Simulation summary

gas-phase reaction Zn(dmamp)2 → Zn(dmamp) + dmamp, dmamp: 1-dimethylamino-2-methyl-2-propoxo by ωB97M(2)//PBE0-D3(BJ) (remark: not checked against measurements) → bond dissociation enthalpy (BDE) at 298 K 428.7 kJ/mol
gas-phase reaction ZnH(OiPr) → Zn(OiPr) + H by PBE0-D3(BJ) → bond dissociation enthalpy (BDE) at 298 K 323.9 kJ/mol, molar reaction entropy Δ_rS_m at 298 K and 1 bar 113 J/(mol K)
gas-phase reaction CoCp(vtms)(CO) → CoCp(CO) + SiMe3(vinyl), vtms: vinyltrimethylsilane by r²SCAN-D4//PBE0-D3(BJ) (remark: this method missed its lab check) → bond dissociation enthalpy (BDE) at 298 K 142.6 kJ/mol
gas-phase reaction Cu(dmap) → Cu + dmap, dmap: 1-dimethylamino-2-propoxo by ωB97M-V//PBE0-D3(BJ) (remark: not checked against measurements) → bond dissociation enthalpy (BDE) at 298 K 304.7 kJ/mol, Gibbs free energy of reaction at 298 K and 1 bar 262 kJ/mol, Gibbs free energy of reaction at 500 K and 1 bar 233 kJ/mol, Gibbs free energy of reaction at 700 K and 1 bar 204 kJ/mol
gas-phase reaction InBr3(PMe3) → InBr3 + PMe3 by PBE0-D3(BJ) (remark: this method missed its lab check) → bond dissociation enthalpy (BDE) at 298 K 143.7 kJ/mol, molar reaction entropy Δ_rS_m at 298 K and 1 bar 153 J/(mol K)
gas-phase reaction VCl3(OSiMe3) → VCl3 + OSiMe3 by ωB97M(2)//PBE0-D3(BJ) (remark: not checked against measurements) → bond dissociation enthalpy (BDE) at 298 K 414.9 kJ/mol
gas-phase reaction LaCp3(C2H4) → LaCp3 + C2H4 by r²SCAN-D4//PBE0-D3(BJ) (remark: not checked against measurements) → bond dissociation enthalpy (BDE) at 298 K 35.3 kJ/mol
gas-phase reaction La(SiH3)3 → La(SiH3)2 + SiH3 by r²SCAN-D4//PBE0-D3(BJ) (remark: not checked against measurements) → bond dissociation enthalpy (BDE) at 298 K 208.3 kJ/mol